First-principles data

AlLiSe₂ in I4̄2d by TM → volume 23 Å^3/atom
Mn₃Ta₂Ti in P4/mmm by PBEsol → volume 13 Å^3/atom
LiNbCoAl in F-43m by r²SCAN → volume 13 Å^3/atom
Ti3Se in I-4 by r2SCAN+SOC → volume 16 Å^3/atom